Formula	Space group	System	Functional	Remark	Result
trigonal PbGe	P3m1	-	r2SCAN	-	mean density of states in a window of roughly ±0.2 eV centred on EF 0.376 states/eV per atom
rhombohedral niobium phosphide	R3m	on the lattice of ZrP	WC	-	mean density of states in a window of roughly ±0.2 eV centred on EF 0.990 states/eV per atom; average Fermi velocity 3.357 10⁵ m/s
cubic La3AlO	Pm-3m	+1.12% shear strain between [110] and [001]	PBEsol	-	mean density of states in a window of roughly ±0.2 eV centred on EF 0.627 states/eV per atom; elastic strain energy 0.299 meV atom⁻¹; σ_shear 0.373 GPa
tetragonal ordered Sn0.3Si0.7	I-4m2	-1.5% uniaxial strain along [110]	r2SCAN	doubtful: the average over energy may be far from the value at the Fermi level itself, and can even change the other way	mean density of states in a window of roughly ±0.2 eV centred on EF 0.114 states/eV per atom
cubic Hf3ZrN	Pm-3m	-	vdW-DF3-opt1	-	mean density of states in a window of roughly ±0.2 eV centred on EF 0.797 states/eV per atom; Hill-averaged shear modulus GH 82.26 GPa; aggregate Young's modulus Y (VRH) 209.7 GPa; stiffness matrix element C11 241.1 GPa; stiffness matrix element C12 112.1 GPa; stiffness matrix element C44 96.79 GPa
monoclinic CoPtSe4	P2/m	+3% uniaxial strain along [010], other dimensions held	LDA	-	mean density of states in a window of roughly ±0.2 eV centred on EF 0.349 states/eV per atom
rhombohedral LaCu	R-3m	on the lattice of SrCu	vdW-DF2	-	mean density of states in a window of roughly ±0.2 eV centred on EF 1.404 states/eV per atom
tetragonal V2In	I4/mmm	-1.5% uniaxial strain along [001]	HISS	-	mean density of states in a window of roughly ±0.2 eV centred on EF 0.400 states/eV per atom; average Fermi velocity 6.026 10⁵ m/s; elastic strain energy 1.899 meV atom⁻¹; stress along the uniaxial loading direction (positive for tension) -2.744 GPa
VIrAl2	P4/mmm	-	LDA	-	mean density of states in a window of roughly ±0.2 eV centred on EF 0.784 states/eV per atom; average Fermi velocity 3.535 10⁵ m/s
orthorhombic La2AuAg3	Pmm2	at 2 GPa	r2SCAN	-	mean density of states in a window of roughly ±0.2 eV centred on EF 0.792 states/eV per atom
PrAuSi	P63mc	-	HSEsol	-	mean density of states in a window of roughly ±0.2 eV centred on EF 0.276 states/eV per atom; spin polarization near EF 51.06 %; maximum atom-resolved spin moment 2.011 μB
tetragonal Nb3IrPt2	P4/mmm	-	vdW-DF2	-	mean density of states in a window of roughly ±0.2 eV centred on EF 0.790 states/eV per atom
monoclinic NbZn	P21/m	-	AM05	-	mean density of states in a window of roughly ±0.2 eV centred on EF 0.648 states/eV per atom
TiPd2Zn	P4/mmm	-	r2SCAN+D3(BJ)-ATM	-	mean density of states in a window of roughly ±0.2 eV centred on EF 0.820 states/eV per atom; average Fermi velocity 2.968 10⁵ m/s
rhombohedral V3Mo2	R-3m	-1.5% uniaxial strain along [0001]	r2SCAN	-	mean density of states in a window of roughly ±0.2 eV centred on EF 0.910 states/eV per atom; elastic strain energy 1.618 meV atom⁻¹; stress along the uniaxial loading direction (positive for tension) -1.860 GPa
tetragonal PdAgZn	I4mm	-	r2SCAN-L	-	mean density of states in a window of roughly ±0.2 eV centred on EF 0.282 states/eV per atom; average Fermi velocity 9.072 10⁵ m/s
hexagonal LaNiAs	P63/mmc	-	OFR2	-	mean density of states in a window of roughly ±0.2 eV centred on EF 0.404 states/eV per atom
tetragonal Mn2AlGe	I4mm	-	r2SCAN+rVV10	-	mean density of states in a window of roughly ±0.2 eV centred on EF 0.595 states/eV per atom; average Fermi velocity 2.078 10⁵ m/s
cubic Nb6TiPt	Pm-3	-	PBEsol	doubtful: the average over energy may be far from the value at the Fermi level itself, and can even change the other way	mean density of states in a window of roughly ±0.2 eV centred on EF 1.383 states/eV per atom
CoAl4	I4/m	-	LAK	-	mean density of states in a window of roughly ±0.2 eV centred on EF 0.394 states/eV per atom
tetragonal FeRhSi2	P4/mmm	on the lattice of FeCoSi2	r2SCAN+SOC	-	mean density of states in a window of roughly ±0.2 eV centred on EF 0.340 states/eV per atom; maximum atom-resolved spin moment 1.038 μB; maximum absolute m_orb over all atomic sites 0.007 μB
CaGeN	P4/nmm	-	WC	-	mean density of states in a window of roughly ±0.2 eV centred on EF 0.174 states/eV per atom
VIr2Zn	P4/mmm	-	r2SCAN	-	mean density of states in a window of roughly ±0.2 eV centred on EF 0.722 states/eV per atom; average Fermi velocity 5.030 10⁵ m/s; unscreened plasma energy averaged over polarisation directions 6.817 eV; free-carrier plasma energy in the ab plane 6.718 eV; c-axis unscreened plasma energy 7.010 eV; ⟨ρλ⟩ (orientational average) 6.699 10⁻¹⁶ Ω m²
full-Heusler FeCo2Ge	-	-0.8% uniaxial strain along [111]	HSE06	-	mean density of states in a window of roughly ±0.2 eV centred on EF 0.117 states/eV per atom; spin polarization near EF 99.93 %; maximum atom-resolved spin moment 3.309 μB; elastic strain energy 0.744 meV atom⁻¹; stress along the uniaxial loading direction (positive for tension) -2.671 GPa
orthorhombic La2Ir2Ni	Immm	+1.5% biaxial strain in the (001) plane	r2SCAN+rVV10	-	mean density of states in a window of roughly ±0.2 eV centred on EF 0.458 states/eV per atom; elastic strain energy 6.432 meV atom⁻¹; average in-plane stress (tensile positive) 3.247 GPa
cubic Ni3Sb	Pm-3m	-	HSE06	-	mean density of states in a window of roughly ±0.2 eV centred on EF 0.655 states/eV per atom; average Fermi velocity 4.089 10⁵ m/s
trigonal Lu2PdAl6	P-3m1	-	HISS	-	mean density of states in a window of roughly ±0.2 eV centred on EF 0.355 states/eV per atom
cubic Pd3Rh	Pm-3m	-	PBEsol	-	mean density of states in a window of roughly ±0.2 eV centred on EF 1.832 states/eV per atom; unscreened plasma energy averaged over polarisation directions 7.508 eV; ⟨ρλ⟩ (orientational average) 4.128 10⁻¹⁶ Ω m²
TiNi4Al5	P4/mmm	-	rSCAN	-	mean density of states in a window of roughly ±0.2 eV centred on EF 0.467 states/eV per atom
tetragonal Y2LuAlO	P4/mmm	at 10 GPa	HSE06	-	mean density of states in a window of roughly ±0.2 eV centred on EF 0.465 states/eV per atom
cubic MgZnGa	F-43m	-	r2SCAN	-	mean density of states in a window of roughly ±0.2 eV centred on EF 0.317 states/eV per atom; average Fermi velocity 10.65 10⁵ m/s; unscreened plasma energy averaged over polarisation directions 7.428 eV; ⟨ρλ⟩ (orientational average) 10.35 10⁻¹⁶ Ω m²
HfTi3Zn2	P4mm	on the lattice of HfTi3Cu2	HSE06	-	mean density of states in a window of roughly ±0.2 eV centred on EF 0.645 states/eV per atom